Computed values

cobalt disilicide in #225, O(i), 1 bar O2 atmosphere, in the absence of compound formation by DFT-r2SCAN (remark: not checked against measurements; beyond the dilute limit, so only a formal value) -> log₁₀ solubility of O (O/host atomic ratio) at 100 °C 10.1, log₁₀ solubility of O (O/host atomic ratio) at 400 °C 4.1, log₁₀ solubility of O (O/host atomic ratio) at 800 °C 1.4